r2SCAN run on monoclinic KInP2O7 (P21/c, monoclinic) finished: average QTAIM atomic volume of K = 20.5 Å^3, average QTAIM atomic volume of In = 11.2 Å^3, average QTAIM atomic volume of P = 2.8 Å^3, average QTAIM atomic volume of O = 16.5 Å^3
r2SCAN run on RbTlBeF4 (P21/m) finished: average QTAIM atomic volume of Rb = 25.1 Å^3, average QTAIM atomic volume of Tl = 31.2 Å^3, average QTAIM atomic volume of Be = 1.3 Å^3, average QTAIM atomic volume of F = 16.5 Å^3
r2SCAN run on orthorhombic WAlB4 (Immm, orthorhombic) finished: average QTAIM atomic volume of W = 12.9 Å^3, average QTAIM atomic volume of Al = 4.0 Å^3, average QTAIM atomic volume of B = 8.6 Å^3
r2SCAN run on tetragonal LaCu2 (I41/amd, tetragonal) finished: average QTAIM atomic volume of La = 23.1 Å^3, average QTAIM atomic volume of Cu = 19.7 Å^3
r2SCAN run on tetragonal Pt8Al (I4/mmm, tetragonal) finished: average QTAIM atomic volume of Pt = 16.3 Å^3, average QTAIM atomic volume of Al = 4.7 Å^3
r2SCAN run on triclinic La3SnC (P-1, triclinic) finished: average QTAIM atomic volume of La = 28.0 Å^3, average QTAIM atomic volume of Sn = 46.6 Å^3, average QTAIM atomic volume of C = 13.8 Å^3
r2SCAN run on orthorhombic YFe6Ge6 (Cmcm, orthorhombic) finished: average QTAIM atomic volume of Y = 13.9 Å^3, average QTAIM atomic volume of Fe = 11.8 Å^3, average QTAIM atomic volume of Ge = 16.8 Å^3
r2SCAN run on monoclinic La3Ni3Ru (C2/m, monoclinic) finished: average QTAIM atomic volume of La = 23.5 Å^3, average QTAIM atomic volume of Ni = 19.8 Å^3, average QTAIM atomic volume of Ru = 22.9 Å^3
r2SCAN run on rhombohedral Na4Sc3US8 (R-3m, rhombohedral) finished: average QTAIM atomic volume of Na = 9.1 Å^3, average QTAIM atomic volume of Sc = 10.4 Å^3, average QTAIM atomic volume of U = 19.9 Å^3, average QTAIM atomic volume of S = 31.1 Å^3
r2SCAN run on Ba4LaRu3O12 (C2/m) finished: average QTAIM atomic volume of Ba = 23.5 Å^3, average QTAIM atomic volume of La = 17.6 Å^3, average QTAIM atomic volume of Ru = 10.1 Å^3, average QTAIM atomic volume of O = 13.5 Å^3
r2SCAN run on orthorhombic YRhO3 (Cmcm, orthorhombic) finished: average QTAIM atomic volume of Y = 11.4 Å^3, average QTAIM atomic volume of Rh = 11.8 Å^3, average QTAIM atomic volume of O = 10.8 Å^3
r2SCAN run on orthorhombic MnRu5Ir6 (Cmmm, orthorhombic) finished: average QTAIM atomic volume of Mn = 9.5 Å^3, average QTAIM atomic volume of Ru = 12.9 Å^3, average QTAIM atomic volume of Ir = 15.4 Å^3
r2SCAN run on ZrTl (P4/mmm) finished: average QTAIM atomic volume of Zr = 18.1 Å^3, average QTAIM atomic volume of Tl = 26.9 Å^3
r2SCAN run on orthorhombic TaAg2Au8 (Immm, orthorhombic) finished: average QTAIM atomic volume of Ta = 13.0 Å^3, average QTAIM atomic volume of Ag = 18.4 Å^3, average QTAIM atomic volume of Au = 19.0 Å^3
r²SCAN+rVV10 run on monoclinic SrYMnSe4 (P21/m, monoclinic) finished: average QTAIM atomic volume of Sr = 19.3 Å^3, average QTAIM atomic volume of Y = 15.6 Å^3, average QTAIM atomic volume of Mn = 12.8 Å^3, average QTAIM atomic volume of Se = 32.0 Å^3
r2SCAN run on trigonal SrYNpO6 (P-31c, trigonal) finished: average QTAIM atomic volume of Sr = 18.2 Å^3, average QTAIM atomic volume of Y = 13.0 Å^3, average QTAIM atomic volume of Np = 13.4 Å^3, average QTAIM atomic volume of O = 16.8 Å^3